HSE12 gives a thin film exposing the (10-10) face of Zn3PtY3Si2 (~12 Å thick, indexed on the ordered crystal's axes) a vacuum work function of 2.98 eV. HSE06 hybrid DFT predicts that Co25Pb2 (I4/mmm) (middle pair) (remark: doubtful: it includes the strain energy of another functional's geometry) has a pair interaction energy (negative = attractive) of -0.742 eV. r2SCAN meta-GGA predicts that the (11-20) surface of Mg2STe (R3m) (8.5 Å film) has a calculated E_g of 3.01 eV. DFT-LDA predicts that a neutral Sb-on-As antisite defect in Ga4P2AsSb (Pm, No. 6) (32-atom cell, chemical potentials of the pure elements) has a formation energy of 0.56 eV. DFT (PBEsol) gives a neutral La-site vacancy (14-fold site) in La4Mg3 (Cmmm, No. 65) (periodic cell with 28 atoms) a DOS within ~0.4 eV of E_F of 1.306 states/eV per atom. HSE06 hybrid DFT gives PdV7 (Im-3m, No. 229) a calculated E_g of 0.00 eV. DFT (PBEsol) predicts that a neutral Mo vacancy in BaMo6Te8 (R-3) (30-atom cell) (remark: doubtful: the average over energy may be far from the value at the Fermi level itself, and can even change the other way) has a DOS within ~0.4 eV of E_F of 0.396 states/eV per atom. DFT-LDA predicts that Rb3RhCl2F4 (C2/m) (remark: doubtful: it includes the strain energy of another functional's geometry) has an enthalpy of formation of -2.17 eV/atom. DFT-LDA predicts that a substitutional I impurity at the Se site in Y3Sb2Se (P-3m1, No. 164) (1/4 substitution) has a DOS within ~0.4 eV of E_F of 0.374 states/eV per atom. vdW-DF2 predicts that the (11-20) face of Ga4CuNi2Y (R-3m, No. 166) (10.1 Å thick film) has a calculated E_g of 0.00 eV. r2SCAN meta-GGA gives Zr3N2 (R-3c, No. 167) a DOS within ~0.4 eV of E_F of 0.470 states/eV per atom. r2SCAN+SOC gives the (110) face of In2CuPd3 (P4/mmm, No. 123) (6.9 Å thick film) (remark: doubtful) a DOS within ~0.2 eV of E_F of 0.299 states/eV per atom. rev-vdW-DF2 predicts that a neutral La-site vacancy (12-fold site) in Al4La3Si6 (P-3m1, No. 164) (52-atom cell, chemical potentials of the pure elements) (remark: doubtful: it includes the strain energy of another functional's geometry) has a formation energy of 3.84 eV. HSE06 hybrid DFT predicts that P substituting for O (4-fold site) in Ba3MoO6 (C2/m) (1 in 18) has a calculated maximum gap around the Fermi energy of 1.721 eV, a calculated HOMO-LUMO gap of 1.721 eV, a total magnetic moment per cell of 1 Bohr magnetons and a largest on-site spin moment of 0.322 Bohr magnetons. r2SCAN meta-GGA predicts that AgAuZrHf (P4mm, No. 99) has an a of 3.485 Å and a unit-cell parameter c of 6.459 Å. vdW-DF3-opt2 gives the (110) face of Ir3HfSc2 (P4/mmm, No. 123) (4.4 Å thick film) a vacuum work function of 4.17 eV.